formula; case; method; remark; result
MFM capacitor at 0 V (ferroelectric: Pca21 Hf0.5Zr0.5O2 (111), both electrodes: Pt (111)); 6 cation planes thick, ordered alloy, fcc Pt strained to fit the film, abrupt single-domain model, polarization counted from cubic fluorite, with W in place of all the outermost cations and 1 O added for each outermost cation at its top interface; r2SCAN+rVV10; "not checked against measurements; an electrode reconstructed"; "energy difference between the polarities (polarized up minus down) 0.28 J/m²; voltage on the top electrode that makes both polarities equally stable (to first order) -0.52 V"
a shorted capacitor of tetragonal (P4mm) BaTiO3 (001) between VN(001) electrodes; 16 cation planes thick, ending in TiO2 below and BaO above, rock-salt VN strained to fit the film, abrupt single-domain model; PBEsol with a finer k-mesh on r2SCAN+rVV10 geometries; not checked against measurements; energy difference between the polarities (polarized up minus down) -0.05 J/m²
TaN/o-Hf0.5Zr0.5O2/TaN stack in short circuit ((001)-oriented Pca2_1 film, Ta-terminated (111) electrodes); 8 cation planes thick, ordered alloy, rock-salt TaN strained to fit the film, abrupt single-domain model, polarization counted from cubic fluorite, with 1/2 O removed and 1/2 N added for each outermost cation at its top interface; PBEsol on r2SCAN+rVV10 geometries; "not checked against measurements; an electrode reconstructed"; energy difference between the polarities (polarized up minus down) 0.81 J/m²